Within scalar-relativistic r2SCAN, an isolated Zr⁰–La⁰ atom pair (lowest electronic state found, spin-unrestricted) is found to have an expectation value of S² (2.4 Å apart) of 1.09.
N on O's site next to interstitial H in monoclinic HfO2 [P21/c] (on the O site with 3 Hf neighbours at a mean 2.08 Å, net spin 0 μB at charge +2 and 1 μB at charge +1) was studied in HSE06 (remark: a lower electronic state was found; one charge is never the lowest (negative U); the carrier changes its orbital on the way; one vibration describes it poorly; from an extrapolated curve; such barriers missed their lab check, and real ones can be far lower), where its classical capture barrier from the configuration-coordinate curves (electron capture at charge +2) equals 0.01 eV.
An O atom (bonded to 1 In and 3 Zn; to 1 In and 4 Zn without the defect; 2.43 Å from the defect) at an O vacancy (charge 0; the missing O was bonded to 2 In and 2 Zn; nearest metals Zn at 1.5 Å, In at 1.9 Å, In at 2.4 Å, Zn at 2.6 Å and Zn at 3.0 Å) in In-Zn-O in the amorphous phase (In:Zn at. ratio 1:3) was studied in HSE06 on r2SCAN geometries (remark: such values missed their lab check; a learned potential made the glass; it may ionize in a larger cell; includes a lasting rearrangement of the glass), where its quadrupole coupling C_Q of ¹⁷O equals 2.01 MHz.
e + PtOCl → Cl + PtO+ + 2e (dissociative ionization, gas phase) was studied in r2SCAN-D4//ωB97X-D3(BJ) (remark: not checked against measurements; a ground state's spin is unsure), where its thermochemical threshold energy at 0 K equals 13.59 eV.